RPBE at r2SCAN's lattice predicts that the complex formed by a vacant zinc site and interstitial hydrogen in sphalerite (ZnS) (charge -1, C3v symmetry, local vibrational mode: the 2nd highest of 3, a bend or wag of H across its bond to S, 2-fold degenerate) has a harmonic wavenumber (64-site cell, one k-point) of 559 cm-1.